Calculated properties

When the (110) surface of SnMoO4 [I41md] (ending in half a plane of O over half a plane of O and SnMo) is calculated with r2SCAN, the moment within spheres of topmost atoms (Mo) is 0.01 μB.

We ran r²SCAN+U on delafossite AgFeO2 [R-3m] and found that its formation energy is -1.2 eV per atom.

We ran r²SCAN+rVV10 with HSE06 band edges on antisite S on the Te sublattice (S_Te) in CdZn4Te4S [No. 44] (site 4d at 0 0.1 0.3, in the growth that favours it most) and found that its formation energy with Fermi level in mid gap is 0.36 eV.

We ran r2SCAN on the (11-20) surface of Zr3Pt4 [No. 148] (outermost layer Zr, subsurface Pt) and found that its work function is 3.6 eV.

We ran r2SCAN on the (100) surface of TmZnSn2 [No. 129] (outermost layer TmZnSn2, subsurface TmZnSn2) and found that its outer atoms move out from slab middle (Tm) is -0.07 Å and its outer atoms move out from slab middle (Zn) is -0.32 Å.

We ran HSE06 on the (001) surface of HZO [No. 115] (outermost layer O, subsurface Hf, from the bulk band edges) and found that its electron affinity is 3.1 eV.

When antisite Sb on the In sublattice (Sb_In) in InAl3Sb4 [No. 215] is calculated with r²SCAN+rVV10 with HSE06 band edges (remark: further charges may be stable), the zero phonon line (hole capture at charge 0) is 0.86 eV, the relaxation energy (hole capture at charge 0) is 0.06 eV, the emission peak if radiative (hole capture at charge 0) is 0.80 eV and the emission width at 300 K (hole capture at charge 0) is 0.13 eV.

When S vacancy in Cu2AlBS4 [I-4] is calculated with r²SCAN with HSE06 band edges, the emission width at 300 K (hole capture at charge -1) is 0.31 eV.

We ran r2SCAN on Ba3MgIr2O9 [No. 194] and found that its magnetic moment is 0.0 μB per atom.

When Yb(OH)2Cl [No. 11] is calculated with HSE06, the calculated layer band gap is 4.04 eV.

When Se replacing S (Se_S) in Sr2P2S6 [No. 14] (site 4e at 0.28 0.69 0.96, in the growth that favours it most) is calculated with r²SCAN with HSE06 band edges (remark: further charges may be stable), the formation energy with Fermi level at valence band top (charge +2) is -0.42 eV, the formation energy with Fermi level at valence band top (charge +1) is -0.35 eV and the formation energy with Fermi level at valence band top (charge 0) is 0.02 eV.

We ran HSE06 on vanadium interstitial migration in rhombohedral yttrium oxyfluoride [No. 166] (q = +2, unpaired electrons: 3) (remark: r2SCAN's barrier changed by +0.32 eV from the smaller supercell to the larger, so it may not be converged in the cell's size; In r2SCAN the search met a form with two or more host atoms on other elements' sites, 3.3 eV under the path's top) and found that its migration barrier (in all three dimensions) is 3.79 eV.

When the (103) surface of SrRuIrAs2 [No. 119] (outermost layer Ir, subsurface As) is calculated with r2SCAN, the work function is 3.9 eV.

We ran r²SCAN+rVV10 on a learned potential's paths on P vacancy hopping in black phosphorus (P) (path: the easiest that leads in all three directions) and found that its migration barrier in all three directions is 2.65 eV.

We ran HSE06 on C replacing O next to Sr replacing Hf (C_O–Sr_Hf) in m-hafnium oxide (remark: C_O–Sr_Hf(+4) may not be converged) and found that its transition level above valence band (+4/+2) is 2.40 eV and its transition level below conduction band (+4/+2) is 3.29 eV.

When W replacing Nb (W_Nb) in Ca2LaNbO6 [No. 146] is calculated with HSE06, the transition level above valence band (+1/0) is 3.90 eV, the transition level below conduction band (+1/0) is 1.42 eV, the transition level above valence band (0/-1) is 4.47 eV, the transition level below conduction band (0/-1) is 0.86 eV, the transition level above valence band (-1/-2) is 4.99 eV and the transition level below conduction band (-1/-2) is 0.33 eV.